DFT results

* (Ca, Sn)-codoped AlN in the rocksalt structure (8.33% and 8.33% of cation sites, respectively), fully relaxed, single Al40Ca4Sn4N48 SQS: r2SCAN+rVV10 mean atomic charge of Al from Bader analysis 2.53 e, mean atomic charge of Sn from Bader analysis 2.23 e, mean atomic charge of Ca from Bader analysis 1.39 e, mean atomic charge of N from Bader analysis -2.41 e
* (Ga, Y)-codoped AlN in the rocksalt structure (12.5% and 12.5% of cation sites, respectively), fully relaxed, single Al36Ga6Y6N48 SQS: r2SCAN+rVV10 mean atomic charge of Al from Bader analysis 2.52 e, mean atomic charge of Y from Bader analysis 1.99 e, mean atomic charge of Ga from Bader analysis 1.71 e, mean atomic charge of N from Bader analysis -2.35 e
* polar orthorhombic (Pca21) Hf0.5Zr0.5O2 with Al on 3.12% of the cation sites and P on 3.12% of the cation sites, stress-free, one quasi-random Hf15Zr15AlPO64 cell: r2SCAN+rVV10 mean atomic charge of Al from Bader analysis 2.60 e, mean atomic charge of Hf from Bader analysis 2.73 e, mean atomic charge of Zr from Bader analysis 2.69 e, mean atomic charge of P from Bader analysis 3.86 e, mean atomic charge of O from Bader analysis -1.37 e
* Al/V co-substituted Pca2₁ HfO2 (Al on 9.38% of cation sites, V on 9.38% of cation sites), fully relaxed, single Hf26Al3V3O64 SQS: r2SCAN+rVV10 mean atomic charge of Al from Bader analysis 2.59 e, mean atomic charge of Hf from Bader analysis 2.73 e, mean atomic charge of V from Bader analysis 2.36 e, mean atomic charge of O from Bader analysis -1.34 e